Simulation summary

According to r2SCAN meta-GGA, an interstitial molybdenum atom in monoclinic hafnium dioxide (space group No. 14) (total magnetic moment 1 μB for q = -1 and 0 μB for q = -2) (remark: such energies were too low in their lab check) has a vertical photoionisation energy for electron release from charge state -2 of 0.98 eV.